compound & system & functional & remark & ¹¹⁵In isotropic hyperfine coupling constant [MHz] & ¹¹⁵In hyperfine coupling tensor principal component (smallest in magnitude) [MHz] & ¹¹⁵In HFCC (intermediate-magnitude principal component) [MHz] & ¹¹⁵In hyperfine interaction along the principal axis of strongest coupling [MHz] \\
\hline
a-InGaZnO₄ at a low density of 5.24 g/cm³ & In atom (neighbours O at 2.10, 2.14, 2.15 and 2.24 Å; nearest metal Zn at 3.09 Å; 2.32 Å from the defect) with the most spin in its sphere at an O vacancy (charge +1; the missing O was bonded to 1 In, 1 Ga and 1 Zn; nearest metals In at 2.3 Å, Zn at 2.6 Å, Zn at 2.8 Å, Ga at 2.9 Å and In at 3.1 Å) & LAK on r²SCAN geometries & not checked against measurements; a learned potential made the glass; it may ionize in a larger cell; the isotropic part lacks core polarization; this form is never the stable one in HSE06 & 5233 & 5160 & 5169 & 5370 \\